Calculated properties

## Si(100)-(2×1), with one F on each dimer atom, C atom (in C6H15O3Si; bonded to 2 H, O and C; one of 3 alike) of reacted Si(OEt)4 (split into C6H15FO3Si (with F from the slab, with no bond to the surface) and C2H5O (on Si)), coverage 0.85 per nm²
r2SCAN ΔSCF on r2SCAN+rVV10 geometries results
remark: not checked against measurements; other products may be lower
core-level C 1s binding-energy shift (relative to C bonded to 2 H, O and C in gaseous Si(OEt)4): 0.07 eV
initial-state part of the C 1s shift (relative to C bonded to 2 H, O and C in gaseous Si(OEt)4): 1.04 eV
final-state (screening) part of the C 1s shift (relative to C bonded to 2 H, O and C in gaseous Si(OEt)4): -0.97 eV